{"formula": "coincidence interface of C54 TiSi2(001) with N-terminated TiN(111)", "case": "coincidence cell of 7:19 surface cells, in-plane misorientation 4.2°, TiN slab strained by -3.1% and -3.6%, a axis shortest and c axis longest", "xc": "DFT-r2SCAN", "remark": "an idealized interface; the partner is strained, as a thick film wouldn't be; a lower structure may exist", "nearest-neighbor Si-N distance across the interface [Å]": 1.71, "nearest-neighbor Si-Ti distance across the interface [Å]": 2.63, "nearest-neighbor Ti-N distance across the interface [Å]": 1.96, "shortest Ti-Ti distance across the interface [Å]": 2.81}